According to rev-vdW-DF2, monoclinic Al2Se3S2 (#8) (using the In2Se3S2 cell parameters) has an average electron effective mass of 0.27 m₀.